Formula & Space group & Theory & Remark & ΔHf [eV atom⁻¹] \\
\hline
ZrCo2As2 & P-3m1 & RPA@r2SCAN & - & -0.53 \\
AlGa2NAs2 & Imm2 & MACE-MPA-0 (machine-learned potential) & doubtful: it relaxed to a cell whose proportions differ from the given one's by over 8% & -0.34 \\